Simulation summary

With SevenNet-0 (machine-learned potential), we obtain for tetragonal ordered Cs₀.₅K₀.₅GaPb (P4mm) a bulk modulus of 17 GPa.

Calculations on orthorhombic ordered Ba₀.₅Ca₀.₅HfO₃ (Imm2) (constrained to the SrCaHf₂O₆ lattice) with GW (G0W0 from PBEsol) yield a calculated smallest direct gap of 5.815 eV.